Simulation summary

Formula	Case	Theory	Remark	Quadrupole coupling C_Q of ¹⁷O [MHz]
amorphous InGaZnO4 (cooled at 270 K/ps)	O atom (bonded to 2 In and 1 Ga; to 3 In and 1 Ga without the defect; 2.19 Å from the defect) at an O vacancy (charge 0; the missing O was bonded to 2 In and 1 Ga; nearest metals Ga at 1.1 Å, In at 2.0 Å, In at 3.0 Å, Zn at 3.2 Å and In at 3.6 Å)	HSE06 on r²SCAN geometries	such values missed their lab check; a learned potential made the glass; includes a lasting rearrangement of the glass	4.96